Mn3Co4Ga (Cmmm, #65) by PBEsol+DMFT -> largest persistent d-electron local moment in the paramagnet 3.306 μB, highest instantaneous on-site magnetic moment of the d electrons 3.516 μB
Ba2MgCd4Al3 (P-4m2, #115) by MACE-MPA-0 (machine-learned potential) -> formation enthalpy -0.21 eV atom⁻¹